r2SCAN meta-GGA run on Al₇Ag (P1̄) finished: electron-phonon coupling constant λ = 0.473, electrons' mean free path at 300 K = 13.22 nm
DFT (PBEsol) run on YLiTe₂ (I4₁/amd) finished: volume = 27.7 Å³/atom